Computed values

formula & symmetry & system & functional & remark & result \\
\hline
stannite Cu2CdSiTe4 & I-42m & point defect W_Cd, 1/4 substitution & HSE06 & doubtful: the moment doesn't fit the electron count, so bands are partly filled on this k-mesh & computed ε(lowest unoccupied) − ε(highest occupied) 0.000 eV; total magnetization of the cell 2.25 μ_B; largest on-site spin moment 1.628 μ_B \\
B6P2AsSb3 & P3m1 & point defect V_Sb^0 (site 2 of 3), 48 atoms/cell & r²SCAN+rVV10 & doubtful: the moment doesn't fit the electron count, so bands are partly filled on this k-mesh & computed ε(lowest unoccupied) − ε(highest occupied) 0.000 eV \\
Al2NP & R3m & point defect V_P^0, 52 atoms/cell & rev-vdW-DF2 & - & computed ε(lowest unoccupied) − ε(highest occupied) 0.000 eV \\
magnesium cyanamide & P63/mmc & point defect Au_Mg, 1/18 substitution & DD-RSH-CAM & - & computed ε(lowest unoccupied) − ε(highest occupied) 3.372 eV; total magnetization of the cell 1 μ_B; largest on-site spin moment 0.525 μ_B \\
Cd2HgTe3 & C2 & neutral Cd interstitial, 24-atom cell & PBEsol+D3(BJ) & - & computed ε(lowest unoccupied) − ε(highest occupied) 0.000 eV \\
zircon-type LuVO4 & I41/amd & W substituting for Lu, 16.7% W & DSH & - & computed ε(lowest unoccupied) − ε(highest occupied) 3.478 eV; total magnetization of the cell 3 μ_B; largest on-site spin moment 0.796 μ_B \\
scheelite-type ScVO4 & I41/a & Zn substituting for V, 1 in 4 & HSE12s & - & computed ε(lowest unoccupied) − ε(highest occupied) 0.028 eV; total magnetization of the cell 3 μ_B; largest on-site spin moment 0.808 μ_B \\
K2Hg2AsSb & P3m1 & neutral K interstitial, 24-atom cell & HSE06 & - & computed ε(lowest unoccupied) − ε(highest occupied) 0.000 eV \\
ZrTi3C2Se2 & P3m1 & - & HSE06 & - & computed ε(lowest unoccupied) − ε(highest occupied) 0.000 eV \\
Ga2Al5Sb7 & I-4m2 & point defect V_Sb^0 (site 1 of 4), 28 atoms/cell & HSE06 & - & computed ε(lowest unoccupied) − ε(highest occupied) 0.000 eV \\
In8P3Sb5 & Cm & point defect Zn_In (site 5 of 8), 1/24 substitution & r²SCAN+D3(BJ) & - & computed ε(lowest unoccupied) − ε(highest occupied) 0.000 eV \\
Ag2CdGeSe3Te & Cm & point defect Pb_Ge, 1/4 substitution & PBEsol & - & computed ε(lowest unoccupied) − ε(highest occupied) 0.000 eV \\
K2TiWN4 & I-4 & neutral Ti-on-K antisite (site 1 of 2), 40-atom cell & DD-r²SCANH & - & computed ε(lowest unoccupied) − ε(highest occupied) 0.000 eV; total magnetization of the cell 3 μ_B; largest on-site spin moment 1.676 μ_B \\
AcAlS3 & C2/m & point defect As_S (next to 2 Al), 1/18 substitution & HISS & - & computed ε(lowest unoccupied) − ε(highest occupied) 1.647 eV; total magnetization of the cell 1 μ_B; largest on-site spin moment 0.359 μ_B \\
Pb2CdSn3S6 & P-1 & neutral Sn vacancy (5-fold site), 36-atom cell & rVV10 & - & computed ε(lowest unoccupied) − ε(highest occupied) 0.000 eV \\
Sb3Te2S & P-3m1 & - & r²SCAN+D4 & - & computed ε(lowest unoccupied) − ε(highest occupied) 0.000 eV \\
PbCdSn2Te4 & P2/m & neutral Te-on-Pb antisite, 32-atom cell & SOGGA & - & computed ε(lowest unoccupied) − ε(highest occupied) 0.000 eV \\
In3NP2 & Imm2 & point defect Se_P, 1/10 substitution & LDA & - & computed ε(lowest unoccupied) − ε(highest occupied) 0.000 eV \\
Cd3Hg2SeTe4 & R3m & - & PBEsol & - & computed ε(lowest unoccupied) − ε(highest occupied) 0.000 eV \\
InGa3Al2Sb6 & C2 & point defect Sb_Ga^0 (site 1 of 3), 36 atoms/cell & HSE06 & - & computed ε(lowest unoccupied) − ε(highest occupied) 0.152 eV \\
Cd2Hg8S5Se5 & Cm & point defect Sb_Se (site 2 of 5), 20% Sb doping & HSE06 & - & computed ε(lowest unoccupied) − ε(highest occupied) 0.000 eV \\
Ga8PAs7 & R3 & - & HSE06 & - & computed ε(lowest unoccupied) − ε(highest occupied) 0.151 eV \\
B20 RuGe & P213 & point defect Sn_Ge, 1/16 substitution & PBEsol & - & computed ε(lowest unoccupied) − ε(highest occupied) 0.101 eV \\
Nb3S5 & P1 & Ta substituting for Nb (site 3 of 6), 1 in 12 & HISS & - & computed ε(lowest unoccupied) − ε(highest occupied) 0.024 eV \\
LaTaO4 & Cmc21 & Sc substituting for Ta, 1 in 4 & DD-RSH-CAM & - & computed ε(lowest unoccupied) − ε(highest occupied) 3.687 eV; total magnetization of the cell 2 μ_B; largest on-site spin moment 0.872 μ_B \\
In3AsS3 & P1 & point defect Ge_As, 1/4 substitution & vdW-DF3-opt2 & - & computed ε(lowest unoccupied) − ε(highest occupied) 0.000 eV \\
BaIn2O4 & I41/amd & point defect P_O, 1/16 substitution & DD-r²SCANH & - & computed ε(lowest unoccupied) − ε(highest occupied) 1.864 eV; total magnetization of the cell 1 μ_B; largest on-site spin moment 0.338 μ_B \\
In2GaBAs4 & Pm & point defect N_As (site 7 of 8), 1/16 substitution & PBEsol & - & computed ε(lowest unoccupied) − ε(highest occupied) 0.000 eV \\
antiperovskite Ti3InN & - & point defect Cl_N, 11.1% Cl doping & r2SCAN & doubtful: the moment doesn't fit the electron count, so bands are partly filled on this k-mesh & computed ε(lowest unoccupied) − ε(highest occupied) 0.000 eV \\
RbNa2AcI6 & R3 & point defect Ti_Ac, 1/4 substitution & HSEsol & - & computed ε(lowest unoccupied) − ε(highest occupied) 2.468 eV; total magnetization of the cell 1 μ_B; largest on-site spin moment 0.930 μ_B \\
Pb5Sn3Te8 & Cmmm & point defect V_Sn^0 (site 2 of 2), 32 atoms/cell & PBEsol & - & computed ε(lowest unoccupied) − ε(highest occupied) 0.000 eV \\
MgCd2Zn3Te6 & Pmm2 & neutral Zn vacancy (site 3 of 3), 24-atom cell & vdW-DF2 & - & computed ε(lowest unoccupied) − ε(highest occupied) 0.000 eV \\